Cu4Be3Al (Im-3m) by r²SCAN => formation energy from the elements -0.11 eV atom⁻¹
tetragonal calcium perrhenate (CaRe2O8) (P4/nnc) by r²SCAN => mean atomic volume 18.0 Å^3/atom
cubic Ru3CeC (Pm-3m) by phonons alone in r2SCAN, at 300 K => electron MFP at 300 K from r²SCAN 12.1 nm
cubic barium metal (Ba) (Im-3m) by r²SCAN => net magnetization 0.00 μ_B/atom
cotunnite-type tin(II) chloride by r2SCAN+rVV10 => decomposition energy (negative if stable) 30 meV/atom
orthorhombic CaHSeI (Ima2) by G0W0 with spin-orbit coupling => computed band gap 5.42 eV
monoclinic HgMgP4 (Pc) by r2SCAN+rVV10 => formation energy from the elements -0.23 eV atom⁻¹
Hf3W2Ga3H (P63/mcm) by r²SCAN => formation energy from the elements -0.40 eV atom⁻¹